Simulation summary

## trigonal Ga₂STe in P3̄m1, nanosheet, 1 ML
LDA results
remark: doubtful
ionization potential: 5.0 eV

## rhombohedral Pb₂SeSn₂Te₃ in R3̄m, (101̄0) surface plane, 5.1 Å slab
GGA-PBEsol results
ionization potential: 4.5 eV

## BiInO3 in Pna21, (100) surface, 6.0 Å film
HSEsol results
ionization potential: 6.9 eV

## trigonal As₂Na₂Th in P3̄m1, (101̄1) surface plane, 10.3 Å slab
r²SCAN+SOC results
ionization potential: 4.6 eV

## orthorhombic HKPd in Cmcm, (100) surface plane, 5.4 Å slab
vdW-DF2 results
ionization potential: 3.3 eV

## tetragonal GdNbO₄, (101) surface plane, 4.7 Å slab
GGA-PBEsol results
ionization potential: 5.2 eV

## ZnSnO3 in Pnc2, (010) surface, 15.6 Å film
HISS results
ionization potential: 7.4 eV

## tetragonal O₆Rh₂W in P4₂/mnm, (001) surface plane, 9.0 Å slab
r²SCAN results
ionization potential: 4.3 eV

## trigonal Cd₂KNaSb₂ in P3̄m1, (112̄0) surface plane, 9.6 Å slab
HSE results
ionization potential: 4.1 eV

## orthorhombic H₂INa₃ in Immm, (010) surface plane, 9.4 Å slab
r²SCAN results
ionization potential: 5.1 eV

## monoclinic Al₅As₄N in Cm, (010) surface plane, 3.8 Å slab
vdW-DF3-opt2 results
ionization potential: 5.7 eV

## monoclinic AuCl₄K₅ in C2/m, (010) surface plane, 8.9 Å slab
HSE results
ionization potential: 5.1 eV